Simulation summary

PBEsol gives Al1 O4 W1 (010) (P2₁/c) (9.0 Å film) a vacuum work function of 4.7 eV.

HSE06 gives Ru5 Sn1 Ti4 (110) (P4/mmm) (6.5 Å film) a vacuum work function of 4.6 eV.